Computed values

r²SCAN+rVV10 predicts that a C atom (in C6H17HfN2O; bonded to 2 H, N and C; one of 2 alike) of the adsorbed product of the step O-Hf(NEtMe)3* + H2O → O-Hf(NEtMe)2(OH)* + HNEtMe (earlier: Hf(NEtMe)4 binds at O-H and loses NEtMe as HNEtMe) on (0001) face of hexagonal-phase La2O3 after hydroxylation, with OH at an areal density of 10.0 nm⁻² (areal coverage of 0.83 per square nanometer) (remark: one of several forms of this termination; the surface is metastable, as it has a lower form; the product may have lower forms) has a C-H bond length (min) of 1.10 Å, a longest C–H bond of 1.11 Å, a C-N bond distance of 1.45 Å, a C–C bond length of 1.53 Å and a height relative to the topmost heavy atom of the surface before adsorption of 3.6 Å.
r2SCAN predicts that Ga migration by the vacancy mechanism in IrSi [Pnma] (on Si's site, paired with a vacancy of Si, axes b < a < c) has a Bader atomic charge of gallium in the transition-state configuration of 0.67 e, a Ga magnetic moment at the saddle point of 0 μ_B, a relaxation volume at the saddle point of 0.9 Å3, a d_min(Ga-Si) at the TS of 2.41 Å and a d_min(Ga-Ir) at the TS of 2.44 Å.
r2SCAN predicts that Au solute at the Σ9(221)[1-10] STGB in bcc Mo (Mo substitutional site, 0.8 Å off the boundary plane, 1 solute/0.89 nm²) (remark: this method missed its lab check) has a segregation energy ΔE_seg from a bulk Mo substitutional site (negative if bound) of -1.52 eV.
r2SCAN gives H at the Σ11 (332)[1-10] symmetric tilt grain boundary in fcc Cu (one solute atom per 1.20 nm²) (remark: only its sign was checked against measurements) a Rice-Wang embrittlement energy per solute atom, signed negative for embrittlers and positive for cohesion enhancers, solute at its lowest-energy site on either fracture surface of -0.64 eV and a Δ(2γ_int), solute at its most stable site on either fracture surface of -0.09 J/m².